- V_O in amorphous Ga-Zn-O (Ga:Zn = 5:1 at. ratio), structure 4, 174 atoms per cell: HSE06 (relaxed in HSE06) (remark: a learned potential made the glass; not checked against measurements; corrected for the glass's own relaxation) long-range migration barrier from the deepest site (charge +2) 1.61 eV
- H_i defect in amorphous In-Mg oxide, cation ratio In:Mg = 5:1, structure 4, 145 atoms per cell: HSE06 (relaxed in HSE06) (remark: a learned potential made the glass; the activation energy is too high, to judge by measurements on In-Ga-Zn oxides) long-range migration barrier from the deepest site (charge +1) 1.08 eV
- interstitial H in amorphous In-Al-Zn oxide (In:Al:Zn = 3:1:2), 154-atom sample no. 3: r2SCAN meta-GGA (remark: a learned potential made the glass; the activation energy is too high, to judge by measurements on In-Ga-Zn oxides) long-range migration barrier from the deepest site (charge +1) 1.45 eV
- interstitial H in amorphous In-Ga-Zn-O with an In:Ga:Zn atomic ratio of 10:1:1, structure 2, 177 atoms per cell: DD-PBE0 (remark: a learned potential made the glass; the activation energy is too high, to judge by measurements) long-range migration barrier from the deepest site (charge +1) 1.50 eV